First-principles data

At the PBEsol level, B2 ZrRu (Pm-3m) (-3% biaxial strain in the (001) plane) shows a density ρ of 9.819 g/cm^3, an average nearest-neighbor distance of 2.766 angstrom, a shortest Zr–neighbor distance in the first coordination shell of 2.766 angstrom, a distance from zirconium to the furthest atom in its first coordination sphere of 2.766 angstrom and an out-of-plane strain normal to (001) of 2.393 %.
Measurements on NbN (NaCl type, Fm-3m) find a density of 8.4 g/cm³. At the PBEsol level, NbN (niobium(III) nitride) (P-62m) shows a density ρ of 7.892 g/cm^3, an average nearest-neighbor distance of 2.075 angstrom, a unit-cell parameter a of 5.193 angstrom, a cell parameter along the c axis of 2.889 angstrom and a mean first-shell distance at the Nb site of 2.132 angstrom.
At the PBEsol level, Sb4C3 (R-3m) shows a density ρ of 6.771 g/cm^3, an average nearest-neighbor distance of 2.252 angstrom, a unit-cell parameter a of 3.390 angstrom, a cell parameter along the c axis of 38.66 angstrom and a mean distance between the antimony site and the 4 closest atoms of 2.452 angstrom.
According to r2SCAN, WMoNSi (Pmm2) has a density ρ of 10.47 g/cm^3, an average nearest-neighbor distance of 2.265 angstrom, a unit-cell parameter a of 2.786 angstrom, a cell parameter along the b axis of 2.978 angstrom, a cell parameter along the c axis of 6.155 angstrom and a mean distance between the nitrogen site and the 6 closest atoms of 2.168 angstrom.
At the PBEsol level, Mg8Si3Ge (Pm-3m) shows a density ρ of 2.298 g/cm^3, an average nearest-neighbor distance of 2.740 angstrom, a unit-cell parameter a of 6.332 angstrom, an average nearest-neighbor distance around Si (CN = 8) of 2.740 angstrom and an average nearest-neighbor distance around Ge (CN = 8) of 2.749 angstrom.
At the PBEsol level, fluorite-type PtGa2 (Fm-3m) (+2% biaxial strain in the (110) plane) shows a density ρ of 10.61 g/cm^3, an average nearest-neighbor distance of 2.565 angstrom, a shortest Pt–neighbor distance in the first coordination shell of 2.565 angstrom, a distance from platinum to the furthest atom in its first coordination sphere of 2.582 angstrom and an out-of-plane strain normal to (110) of -3.124 %.
According to r2SCAN, NbGa2 (P6/mmm) has a density ρ of 8.079 g/cm^3, an average nearest-neighbor distance of 2.641 angstrom, a unit-cell parameter a of 4.460 angstrom, a cell parameter along the c axis of 2.772 angstrom and a mean distance between the gallium site and the 3 closest atoms of 2.575 angstrom.
At the PBEsol level, Mg2H3F (Imma) shows a density ρ of 1.897 g/cm^3, an average nearest-neighbor distance of 1.935 angstrom, a unit-cell parameter a of 6.060 angstrom, a cell parameter along the b axis of 6.325 angstrom, a cell parameter along the c axis of 6.454 angstrom and an average nearest-neighbor distance around F (CN = 3) of 1.985 angstrom.